Crystal & System & Method & Remark & Excess stress per surface in the direction of the 7.13 Å cell edge (positive values tensile) [N/m] & Half the slab's total excess 2D stress perpendicular to the 7.13 Å lattice vector (tensile positive) [N/m] & Excess shear stress per face along the 7.13 Å cell edge (absolute value) [N/m] \\
\hline
unsupported (111) nanosheet comprising 5 cationic layers of c-HfO2 (Fm-3m) & surface oxygen replaced by fluorine (2 F per O), 2 O exchanged per side per 44 Å² & r²SCAN+rVV10 & not checked against measurements; the film left that phase as it relaxed, and what it became depends on the search & -1.55 & 0.70 & 4.65 \\